| Compound | Case | Method | Remark | Reactive adsorption energy relative to the gas-phase molecule (negative = exothermic) [eV] |
|---|---|---|---|---|
| ZrCp(NMe2)3 adsorbed on Si(100)-(2×1), with one OH and one H on each dimer, and every OH on the same side of the row | coverage 0.85 per nm², reacted: ZrC11H24N3 (with H from the surface, on O) | rev-vdW-DF2//r2SCAN+rVV10 | not checked against measurements; other products may be lower | -2.32 |